* clean alpha-Al$_{2}$O$_{3}$ (0001), ordered monolayer of the carboxylic acid C13H10O2 (R-COOH → RCOO* + H*, R = biphenyl-4-yl, H* on a surface anion), molecules packed at 2.56 per nm², 1 to a cell: rev-vdW-DF2 (remark: not checked against measurements) monolayer formation energy per molecule from the uncoated substrate and the vapor (negative values favorable) -2.76 eV, reaction energy per unit area relative to the uncoated surface and gas-phase molecules (negative = favorable) -7.1 eV/nm²
* clean tungsten (110) surface, ordered monolayer of the thiol C6H6S (R-SH → RS* + ½ H2, R = phenyl), molecules packed at 4.04 per nm², 2 to a cell: r2SCAN+rVV10 on rev-vdW-DF2 geometries (remark: not checked against measurements) monolayer formation energy per molecule from the uncoated substrate and the vapor (negative values favorable) -2.90 eV, work function of the surface without the monolayer 5.02 eV
* bare monoclinic HfO$_{2}$(001) substrate, ordered monolayer of the thiol C4H10S (R-SH → RS* + H*, R = butyl, H* on a surface anion), molecules packed at 2.53 per nm², 2 to a cell: BEEF-vdW on rev-vdW-DF2 geometries (remark: not checked against measurements) monolayer formation energy per molecule from the uncoated substrate and the vapor (negative values favorable) -1.30 eV
* bare TiN(100), ordered monolayer of the phosphonic acid C12H27O3P (R-PO(OH)2 → RPO3H* + ½ H2, R = dodecyl), 4.48 molecules per nm², 2 per cell: r2SCAN+rVV10 on rev-vdW-DF2 geometries (remark: not checked against measurements) monolayer formation energy per molecule from the uncoated substrate and the vapor (negative values favorable) -4.38 eV, work function of the surface without the monolayer 2.78 eV
* bare Cu2O(111), ordered monolayer of the sulfonic acid C6H6O3S (R-SO3H → RSO3* + H*, R = phenyl, H* on a surface anion), 3.23 molecules per nm², 1 per cell: r2SCAN+rVV10 on rev-vdW-DF2 geometries (remark: not checked against measurements; a non-stoichiometric surface may be more stable; includes a rearrangement of the surface) monolayer formation energy per molecule from the uncoated substrate and the vapor (negative values favorable) -2.52 eV
* clean molybdenum (110) surface, ordered monolayer of the thiol C6H5F9S (R-SH → RS* + ½ H2, R = 1H,1H,2H,2H-perfluorohexyl), molecules packed at 2.38 per nm², 1 to a cell: r2SCAN+rVV10 on rev-vdW-DF2 geometries (remark: not checked against measurements) monolayer formation energy per molecule from the uncoated substrate and the vapor (negative values favorable) -3.18 eV, work function of the surface without the monolayer 4.76 eV
* unmodified GaN (10$\bar{1}$0) surface, ordered monolayer of the thiol C18H38S (R-SH → RS* + H*, R = octadecyl, H* on a surface anion), molecules packed at 3.04 per nm², 1 to a cell: rev-vdW-DF2 (remark: not checked against measurements) monolayer formation energy per molecule from the uncoated substrate and the vapor (negative values favorable) -4.19 eV, reaction energy per unit area relative to the uncoated surface and gas-phase molecules (negative = favorable) -12.7 eV/nm²
* bare wurtzite ZnO(10-10), ordered monolayer of the phosphonic acid C7H9O3P (R-PO(OH)2 → RPO3H* + H*, R = benzyl, H* on a surface anion), molecules packed at 3.98 per nm², 2 to a cell: optB88-vdW on rev-vdW-DF2 geometries (remark: not checked against measurements; protons moved, so the layer isn't quite the equation's product) monolayer formation energy per molecule from the uncoated substrate and the vapor (negative values favorable) -3.58 eV
* clean ruthenium (0001) surface, ordered monolayer of the thiol C11H24S (R-SH → RS* + ½ H2, R = undecyl), molecules packed at 3.97 per nm², 1 to a cell: r2SCAN+rVV10 on rev-vdW-DF2 geometries (remark: not checked against measurements) monolayer formation energy per molecule from the uncoated substrate and the vapor (negative values favorable) -3.22 eV, work function of the surface without the monolayer 5.17 eV
* (111)-oriented silicon passivated with one hydrogen atom on each topmost atom, ordered monolayer of the alkene C4H8 (Si-H* + R-CH=CH2 → Si-CH2CH2R*, R = ethyl), molecules packed at 3.13 per nm², 2 to a cell: BEEF-vdW on rev-vdW-DF2 geometries (remark: not checked against measurements) monolayer formation energy per molecule from the uncoated substrate and the vapor (negative values favorable) -1.28 eV
* bare Cu(111), ordered monolayer of the sulfonic acid C18H38O3S (R-SO3H → RSO3* + ½ H2, R = octadecyl), 3.64 molecules per nm², 1 per cell: BEEF-vdW on rev-vdW-DF2 geometries (remark: not checked against measurements) monolayer formation energy per molecule from the uncoated substrate and the vapor (negative values favorable) -1.59 eV, work function of the surface without the monolayer 4.98 eV
* clean gold (111) surface, ordered monolayer of the phosphonic acid C8H19O3P (R-PO(OH)2 → RPO3* + H2, R = octyl), molecules packed at 3.92 per nm², 2 to a cell: rev-vdW-DF2 (remark: not checked against measurements; without the herringbone reconstruction) monolayer formation energy per molecule from the uncoated substrate and the vapor (negative values favorable) 0.63 eV, reaction energy per unit area relative to the uncoated surface and gas-phase molecules (negative = favorable) 2.5 eV/nm², work function of the surface without the monolayer 5.49 eV
* pristine anatase TiO$_{2}$(101), ordered monolayer of the thiol C11H22S (R-SH → RS* + H*, R = undec-10-enyl, H* on a surface anion), molecules packed at 3.45 per nm², 2 to a cell: rev-vdW-DF2 (remark: not checked against measurements; protons moved, so the layer isn't quite the equation's product) monolayer formation energy per molecule from the uncoated substrate and the vapor (negative values favorable) -1.55 eV, reaction energy per unit area relative to the uncoated surface and gas-phase molecules (negative = favorable) -5.3 eV/nm²
* 4H-SiC(0001), with one OH on each top Si atom, ordered monolayer of the silanetriol C8H20O3Si (O-H* + R-Si(OH)3 → O-Si(OH)2R* + H2O, R = octyl), molecules packed at 4.88 per nm², 2 to a cell: rev-vdW-DF2 (remark: not checked against measurements; on the hexagonally stacked one of this polytype's two terraces; the silanes aren't cross-linked) monolayer formation energy per molecule from the uncoated substrate and the vapor (negative values favorable) -0.43 eV, reaction energy per unit area relative to the uncoated surface and gas-phase molecules (negative = favorable) -2.1 eV/nm²
* α-cristobalite SiO$_{2}$(101) (4.9 single silanols/nm²), ordered monolayer of the silanetriol C11H27NO3Si (O-H* + R-Si(OH)3 → O-Si(OH)2R* + H2O, R = 11-aminoundecyl), molecules packed at 2.45 per nm², 1 to a cell: optB88-vdW on rev-vdW-DF2 geometries (remark: not checked against measurements; the silanes aren't cross-linked) monolayer formation energy per molecule from the uncoated substrate and the vapor (negative values favorable) -2.13 eV
* bare monoclinic ZrO$_{2}$($\bar{1}$11) substrate, ordered monolayer of the amine C4H11N (R-NH2 → RNH2*, R = butyl), molecules packed at 2.25 per nm², 1 to a cell: optB88-vdW on rev-vdW-DF2 geometries (remark: not checked against measurements) monolayer formation energy per molecule from the uncoated substrate and the vapor (negative values favorable) -1.79 eV
* clean platinum (111) surface, ordered monolayer of the thiol C12H26S (R-SH → RS* + ½ H2, R = dodecyl), molecules packed at 4.28 per nm², 2 to a cell: rev-vdW-DF2 (remark: not checked against measurements) monolayer formation energy per molecule from the uncoated substrate and the vapor (negative values favorable) -2.50 eV, reaction energy per unit area relative to the uncoated surface and gas-phase molecules (negative = favorable) -10.7 eV/nm², work function of the surface without the monolayer 5.99 eV
* clean tantalum (110) surface, ordered monolayer of the phosphonic acid C12H27O3P (R-PO(OH)2 → RPO3* + H2, R = dodecyl), molecules packed at 5.21 per nm², 2 to a cell: r2SCAN+rVV10 on rev-vdW-DF2 geometries (remark: not checked against measurements) monolayer formation energy per molecule from the uncoated substrate and the vapor (negative values favorable) -4.89 eV, work function of the surface without the monolayer 5.02 eV
* bare monoclinic WO$_{3}$(001) substrate, ordered monolayer of the carboxylic acid C19H38O2 (R-COOH → RCOO* + H*, R = octadecyl, H* on a surface anion), molecules packed at 1.84 per nm², 1 to a cell: rev-vdW-DF2 (remark: not checked against measurements; protons moved, so the layer isn't quite the equation's product) monolayer formation energy per molecule from the uncoated substrate and the vapor (negative values favorable) -2.63 eV, reaction energy per unit area relative to the uncoated surface and gas-phase molecules (negative = favorable) -4.9 eV/nm²
* clean cobalt (0001) surface, ordered monolayer of the phosphonic acid C8H19O3P (R-PO(OH)2 → RPO3* + H2, R = octyl), molecules packed at 4.76 per nm², 1 to a cell: r2SCAN+rVV10 on rev-vdW-DF2 geometries (remark: not checked against measurements) monolayer formation energy per molecule from the uncoated substrate and the vapor (negative values favorable) -2.54 eV, work function of the surface without the monolayer 5.12 eV